Computed values

1. gaseous In(MeCp)Me⁻, rearranged, anion of: methyl(methylcyclopentadienyl)indium: ωB97M-V//ωB97X-D3(BJ) ground-state spin multiplicity (2S + 1) 1